First-principles data

A sheet of Ta7Se12 (space group C2/m, No. 12) (thickness 1 layer) was studied in HISS, where its work function equals 5.7 eV. a (100)-oriented Mo3IrPt2 surface (space group P2/m, No. 10) (slab thickness = 9.7 Å) was studied in GGA-PBEsol, where its work function equals 5.2 eV. a (110)-oriented La2AuGe surface (space group P4/mmm, No. 123) (slab thickness = 7.7 Å) was studied in r2SCAN+SOC, where its work function equals 3.4 eV. Within HSE, a (110) film of Y2RuCo (approximately 7 Å thick, with Cu on the outermost Co sites) is found to have a work function of 3.7 eV. A (10-10) film of CaMgAu2 (thickness: approx. 9 Å, indexing: ordered cell, substitution: Cu for outermost Au) was studied in vdW-DF-C09, where its work function equals 2.6 eV. Within r2SCAN+SOC, a (101)-oriented γ-SrRh2As2 surface (slab thickness = 11.4 Å) is found to have a work function of 4.3 eV. Within GGA-PBEsol, a (001)-oriented MnAsSe surface (space group P2_1/c, No. 14) (slab thickness = 5.3 Å) is found to have a work function of 4.7 eV. The (111) surface of Ti2Rh6B (space group Fm-3m) (9.0 Å film) was studied in r2SCAN+rVV10, where its work function equals 5.3 eV. Within GGA-PBEsol, a (101)-oriented W2Cr surface (space group I4/mmm, No. 139) (slab thickness = 11.6 Å) is found to have a work function of 3.9 eV. The (001) surface of ZrB12 (space group Fm-3m) (3.7 Å film) was studied in MVS, where its work function equals 6.2 eV. Within TM, a (111)-oriented Fe3Sn surface (space group Pm-3m, No. 221) (slab thickness = 8.6 Å) is found to have a work function of 4.5 eV. The (100) surface of Au4Sn2Bi3 (space group C2/m) (11.8 Å film) was studied in optB88-vdW, where its work function equals 4.4 eV. Within r²SCAN, a (10-10) film of MgSc2B6 (~14 Å slab cut parallel to the {11-20} planes of the hexagonal parent structure) is found to have a work function of 3.8 eV. A sheet of Mo4ReS9Te (space group Cm, No. 8) (thickness 1 layer) was studied in rVV10 (remark: doubtful), where its work function equals 4.1 eV. The (11-20) surface of In3Te2 (space group R-3m) (6.5 Å film) was studied in vdW-DF3-opt1, where its work function equals 4.4 eV. Within HSE, a (001)-oriented CaPdIn2 surface (space group Cmcm, No. 63) (slab thickness = 3.9 Å) is found to have a work function of 3.5 eV.